DFT results

We ran r2SCAN meta-GGA on AgCs₃O (No. 194) and found that its rigidity modulus is 4 GPa and its Young's modulus of elasticity is 10 GPa.
We ran r2SCAN+U on Cu₃NiO₆ (No. 148) and found that its formation energy per atom is -0.7 eV atom⁻¹.
We ran r2SCAN meta-GGA on O₈Ru₃ (No. 53) and found that its formation energy per atom is -1.0 eV atom⁻¹.
We ran r2SCAN meta-GGA on NaAl(CO3)2 (R-3) and found that its formation energy per atom is -2.1 eV atom⁻¹.
When HfO₅Ti₃ (No. 2) is calculated with r2SCAN+U, the calculated bandgap is 0.9 eV.
When Se₅Ti₂ (No. 166) is calculated with r2SCAN+rVV10, the average volume per atom is 22 Å^3/atom.
When MnInSi (Pnma) is calculated with r2SCAN meta-GGA, the net spin moment is 0.0 μB/atom.
When AlFe₄SiTa₂ (No. 123) is calculated with r2SCAN meta-GGA, the largest atom-resolved magnetic moment is 1.18 μB, the volume magnetization μ0M is 0.00 T, the spin polarization ratio at the Fermi energy (absolute value) is 0.00 % and the E(lowest non-FM order) − E(FM) is -57 meV per magnetic atom.
When defect chalcopyrite CdGa2Se4 (I-4) is calculated with r2SCAN+rVV10, the −ΔE_rxn for O₂ uptake is 4.70 eV per molecule and the O₂ mass uptake (step 1) is 8.5 %.
We ran G0W0@r2SCAN on RbTlI2Br2 (Ama2) and found that its smallest direct quasiparticle gap from G0W0 on top of r2SCAN is 4.33 eV and its Eg,dir − Eg (G0W0 on r2SCAN) is 0.05 eV.
When the (012) surface of CoO(OH) (Pmn21) (no spin) is calculated with r2SCAN+rVV10 (remark: may be polar), the surface energy per unit area is 2.1 J/m².
We ran r2SCAN meta-GGA on Be₃₂Co₃Fe₁₂Nb (No. 119) and found that its average volume per atom is 9 Å^3/atom.
We ran r2SCAN meta-GGA on BCoNb (No. 62) and found that its average volume per atom is 11 Å^3/atom.
When zinc gallium sulfide (ZnGa₂S₄) (No. 122) is calculated with r2SCAN meta-GGA, the rigidity modulus is 28 GPa and the Young's modulus of elasticity is 72 GPa.
We ran r2SCAN+rVV10 on titanium oxynitrate (TiO(NO₃)₂) (No. 62) and found that its calculated density is 2.69 g/cm³, its formation energy with respect to competing phases is 19 meV atom⁻¹ and its cohesive energy per atom is 4.62 eV atom⁻¹.
We ran r2SCAN meta-GGA on GaMn₂Zr (No. 225) and found that its net spin moment is 1.4 μB/atom.